| compound | symmetry | case | method | remark | defect formation energy [eV] |
|---|---|---|---|---|---|
| ordered Hg0.25Zn0.75S0.25Se0.75 | P1, No. 1 | Se(i)⁰, 32-atom supercell, referenced to the pure elements | PBEsol | - | 1.86 |
| In2GaAl3P6 | Pm | neutral P vacancy (next to 3 Al and 1 Ga), 24-atom cell, from the pure elements | r2SCAN | - | 4.37 |
| ScCu2Al3 | P6/mmm | neutral Cu vacancy, 36-atom cell, from the pure elements | r2SCAN | - | 0.80 |
| SrCu2Al3 | Cmcm | neutral Cu interstitial, 24-atom cell, from the pure elements | r2SCAN | - | 1.69 |
| KSr2InBr6 | R3 | neutral K-on-Sr antisite (site 2 of 2), 30-atom cell, from the pure elements | vdW-DF-cx | doubtful: it includes the strain energy of another functional's geometry | 2.71 |
| InCu3O2 | Ibam | neutral Cu-on-In antisite, 36-atom cell, from the pure elements | HSE06 | doubtful: it includes the strain energy of another functional's geometry | 0.35 |
| W3Mo5 | P4mm | neutral W-on-Mo antisite (site 1 of 4), 32-atom cell, W-rich | HSE06 | doubtful: it includes the strain energy of another functional's geometry | 0.00 |
| CoNi6Pt | P4/mmm, No. 123 | Pt(Co)⁰, 32-atom supercell, referenced to the pure elements | r2SCAN | doubtful: it includes the strain energy of another functional's geometry | -0.07 |